First-principles data

- rhombohedral In4NiPd2 (space group R-3m, No. 166): r²SCAN (remark: doubtful: two programs disagree under PBEsol) calculated density 8.576 g/cm^3
- orthorhombic AlIn3P3Sb (space group Pmm2, No. 25), using the In3AlAs3Sb cell parameters: GGA-PBEsol (remark: without LO-TO splitting) highest-frequency Γ mode without LO–TO splitting 341 cm-1
- monoclinic Si2Ta2TiZr (space group Cm, No. 8): DFT-LDA electronic DOS in a window of about ±0.2 eV centered on the Fermi energy 0.609 states/eV per atom
- orthorhombic AlBa2Zn2 (space group Immm, No. 71): r²SCAN calculated bandgap energy 0.00 eV
- trigonal AlAs2Ga3Sb2 (space group P3m1, No. 156): optPBE-vdW lowest q = 0 optical phonon frequency ν_opt (minus sign if imaginary) 36.99 cm-1
- triclinic CoIn2O8Rh (space group P-1, No. 2): r²SCAN calculated bandgap energy 0.00 eV
- InGaAl3Sb5 (space group R3m): PET-MAD-S 1.6 (machine-learned potential) C44 21.90 GPa, Poisson's ratio from the Hill-averaged bulk and shear moduli 0.279, HV (empirical estimate) 3.787 GPa, polycrystalline longitudinal sound velocity 4.141 km s⁻¹, transverse wave speed cT in a polycrystalline solid 2.294 km s⁻¹, Debye temperature ΘD from the average sound velocity 243.6 K
- Cu2AgAl3S6 (space group C2): GGA-PBEsol reciprocal of the direction-averaged inverse hole effective mass 0.551 mₑ, GH 29.31 GPa, Young's modulus E in the Hill approximation 78.99 GPa, highest Γ-point phonon frequency of the simulation cell 444.9 cm-1, energy of mixing ΔE_mix (reference states: CuAlS2 and AgAlS2, both in space group P-4m2) 8.517 meV/atom, Poisson's ratio from the Hill-averaged bulk and shear moduli 0.348